compound  space group  functional  remark  result
Pt₅In₂ (010)  Cccm, No. 66  r²SCAN  -  work function φ 4.66 eV
MgAl₂O₄ spinel (100)  Fd3̄m, No. 227  band alignment (HSE06, as a correction to r2SCAN)  -  E_CBM − E_CBM(GaN) at the HSE06 level 3.00 eV; HSE06 valence band offset (hole barrier) from GaN 1.01 eV; limiting energy barrier from GaN at the lowest-energy facet with the HSE06 hybrid functional 1.01 eV
TiNbSbO₆  P1̄, No. 2  r2SCAN+U  the crystal is unstable  energy cost of O₂ loss 5.16 eV per molecule
CaLaFeMoO₆  P2₁, No. 4  r2SCAN+U  -  E_f -2.73 eV atom⁻¹
LaIrO3  Pnma  r²SCAN  -  mean atomic volume 12.7 A^3/atom
Sc₂PdAl₈ (001)  P4/mmm, No. 123  r²SCAN  -  γ_surf 1.40 J/m²
Y₆MoO₁₂ (0001)  R3̄, No. 148  r2SCAN+rVV10  -  γ_surf 1.03 J/m²
Tl16Hg7WTe16  P1  r²SCAN  -  bulk modulus K 18 GPa
Zr₅₄Os₁₇  Immm, No. 71  r²SCAN  -  shear elastic modulus 33 GPa; tensile modulus 91 GPa
Y₅Ge₃N (101̄2)  P6₃/mcm, No. 193  r2SCAN+rVV10  -  work function φ 2.85 eV
zinc-blende GaSb (110)  F4̄3m, No. 216  RPBE  -  O adsorption energy (RPBE) 0.89 eV; DFT-RPBE CO adsorption energy -0.10 eV; E_ads(O) − E_ads(CO) (RPBE) 1.00 eV
RbNaO  P4/nmm, No. 129  r2SCAN+rVV10  -  bulk modulus K 43 GPa